Task: estimate the BEEF-vdW result for a neutral aluminum vacancy (V_Al) (site 1 of 2) in Hf4Ta2Al3C3 in #15 (periodic cell with 24 atoms).
Answer: density of states within about 0.4 eV of the Fermi level 0.465 states/eV per atom

Task: estimate the GGA-PBEsol result for a hafnium dopant on a scandium site (Hf_Sc) (site 1 of 3) in MgSc3Pt2 in #26 (substituted fraction x = 1/12).
Answer: density of states within about 0.4 eV of the Fermi level 0.799 states/eV per atom

Q: What does MS1 give for Sc2HfNbGe2 in #115?
A: The density of states within about 0.4 eV of the Fermi level is 0.675 states/eV per atom.

Task: estimate the GGA-PBEsol result for Sr3Mg2 in P4/mbm.
Answer: density of states within about 0.4 eV of the Fermi level 1.107 states/eV per atom